Formula	System	Theory	Result
wurtzite AlN with In on 33.3% of the cation sites	(0001) film at +3% biaxial strain, one quasi-random Al32In16N48 cell	r2SCAN+rVV10	volume per cation site 24.72 Å³; c/a ratio 1.534; mean internal parameter u 0.3891; mean in-plane stress (positive if tensile) 10.4 GPa
noncentrosymmetric orthorhombic Pca2₁ polymorph of HfO2	stress-free, uniform polarization reversal through the tetragonal structure	r2SCAN+rVV10	volume per cation site (at the transition state) 33.14 Å³; computed band gap (at the transition state) 5.25 eV